transition-state theory on r2SCAN+rVV10 gives the reaction Si-O + H2 → Si-H + H-O of one molecule with one Si-O bond in organosilicate glass (SiCOH) with CH2 as a quarter of its bridges (modelled as Si32C16O48H32) (at one 1.63 Å bond picked as typical, with the attacked Si bonded to 4 O, and the leaving O to 2 Si at an angle of 144° to the bond) (remark: not checked against measurements; the glass is a bond-switching model; may be several orders of magnitude too high; no tunnelling or back reaction) a log10 of the rate constant in s⁻¹ from the pre-reaction complex at 25 °C of -41.4 and a lg r at 25 °C (reaction frequency r per bond in s⁻¹, gas uptake equilibrated at 1 bar) of -42.9. PBE0-D3(BJ)//ωB97X-D3(BJ) predicts that the gas-phase ion-pair formation e⁻ + W(vinyl)Cl5 → WCl5⁻ + C2H3⁺ + e⁻ (remark: not checked against measurements) has a thermodynamic threshold energy at 0 K of 6.82 eV. RPBE-D3//r2SCAN+rVV10 gives HfCp(NMe2)3 adsorbed on bare Si0.5Ge0.5(100), with buckled dimers (p(2×2)) (coverage 0.82 per nm², reacted: split into HfC9H17N2 (on Ge) and C2H6N (on Si), 1 Hf-N bond opened) (remark: the same calculation in r2SCAN+rVV10 missed its lab check; one random arrangement of the alloy; other products may be lower) an E_ads for reactive adsorption from the gas phase (negative if exothermic) of -2.06 eV. PBE0-D3(BJ)//ωB97X-D3(BJ) gives the dissociation of gaseous SnH2(SiH3) into SnH2 and SiH3 (remark: not checked against measurements) a 0 K bond dissociation energy of 1.80 eV. ωB97M(2) with measured sublimation enthalpies predicts that the reaction MoCp(CO)2(NO)(g) + 6 O2(g) → Mo(s) + 7 CO2(g) + 5/2 H2(g) + NO(g) (remark: the same calculation in ωB97M-V missed its lab check) has a ΔH_rxn(298 K) of -24.60 eV. rev-vdW-DF2//r2SCAN+rVV10 gives the reaction Ti(NMe2)4 → Ti(NMe2)3* + NMe2* (dissociative adsorption) on clean Cu(111) (cell cross-section 0.88 nm² parallel to the surface) (remark: r2SCAN+rVV10 missed its lab check on barriers; crowded by its periodic images) an activation energy from the adsorbed state of 0.69 eV, an E_TS − E(separated reactants) of -0.28 eV, a reverse barrier of 0.29 eV and an overall activation energy, largest rise from any state to a later one of 0.69 eV. PBEsol + Landauer transport gives the Σ5 (430)/(100)[001] asymmetric tilt grain boundary in bcc Ta (remark: the same calculation in r2SCAN missed its lab check) a RA product of 0.722 fΩ m², a mean electron reflectivity seen from the (430) grain of 55.8 %, a mean electron reflectivity seen from the (100) grain of 57.0 % and a Landauer G/A of 0.7810 ×10¹⁵ S/m². r2SCAN+rVV10 predicts that EtSH adsorbed on Si(111), with one Cl on each top Si atom (molecularly adsorbed at 0.87 per nm²) has a net Bader charge of the adsorbate of 0.01 e and a VL shift upon adsorption of 0.19 eV. LAK on r2SCAN geometries gives an O atom (bonded to 2 In, 1 Ga and 1 Zn; 2.54 Å from the defect) at an O vacancy (charge 0; the missing O was bonded to 3 In and 1 Ga; nearest metals In at 1.4 Å, Ga at 2.1 Å, In at 2.3 Å, In at 2.6 Å and Zn at 3.3 Å) in non-crystalline In–Ga–Zn oxide with [In]:[Ga]:[Zn] = 3:2:1 (remark: such values missed their lab check; a learned potential made the glass; it may ionize in a larger cell) an oxygen-17 quadrupolar coupling C_Q of 4.26 MHz. CCSD(T)//PBE0-D3(BJ) predicts that the gas-phase reaction Zn(C2H5)(hfac) → Zn(hfac) + C2H5 (hfac: hexafluoroacetylacetonate) (remark: not checked against measurements) has an enthalpy of reaction at 298 K of 294.2 kJ/mol. ωB97X-D3(BJ) gives gaseous SiHF2I⁺ (doublet, cation of: difluoroiodosilane) a zero-point energy E_ZP of 0.423 eV, a harmonic frequency of the softest vibrational mode of 69 1/cm and a highest vibrational frequency in the harmonic approximation of 2398 1/cm. ωB97M-V//ωB97X-D3(BJ) predicts that Br atom elimination from MnOBr2 upon gas-phase electron capture to leave the MnOBr⁻ anion (remark: not checked against measurements) has a thermodynamic threshold energy at 0 K of -0.66 eV.